* SrCa2Zn2 (Cmmm, #65): r²SCAN lattice constant a 4.463 Å, lattice constant b 16.48 Å, lattice constant c 4.319 Å, density 3.122 g/cm³, mean distance to the nearest neighbour 2.979 Å, shortest distance between two atoms 2.625 Å
* Y4InS2 (P21/m, #11), neutral Y vacancy defect (4-fold site), 28-atom cell: r²SCAN density of states within about 0.4 eV of the Fermi level 0.570 states/eV per atom
* Nb2WCrC2 (P4mm, #99), neutral W vacancy defect, 24-atom cell, from the pure elements: DFT-LDA (remark: doubtful: it includes the strain energy of another functional's geometry) formation energy 3.5 eV
* Ga4N3As (Pm): HSE theoretical gap between filled and empty levels 0.133 eV
* Pt2CuGa(100) surface (I4/mmm, #139), 6.0 Å film: HISS+SOC (remark: doubtful: it includes the strain energy of another functional's geometry) surface energy 1.8 J/m²
* Rh5Ge3 (Pbam, #55): HSE theoretical band gap 0.0 eV; vs observed: band gap 0 eV (a metal, no gap)
* KLiZnTe2(100) surface (C2/m, #12), 12.0 Å film: HSE ionization energy 4.7 eV
* PdCd(110) surface (P4/mmm, #123), 6.4 Å film: r²SCAN density of states within about 0.2 eV of the Fermi level 0.386 states/eV per atom
* Fe3SnGe, slab model of the (10-11) surface, about 8 Å thick (on the ordered crystal's own axes), with Ru for the outermost Fe: GGA-PBEsol density of states within about 0.2 eV of the Fermi level 0.696 states/eV per atom, spin polarisation near the Fermi level 1.52 %, largest spin moment on one atom 2.002 μB
* TiMnIrGe (F-43m, #216): r²SCAN theoretical smallest direct gap 0.852 eV
* V6RhSi (Pm-3), Sn substituting for Si, 1 in 4: HSE substitution energy 1.8 eV
* Fe5Co2Ni5 (C2/m, #12): r²SCAN volume 11 Å³ per atom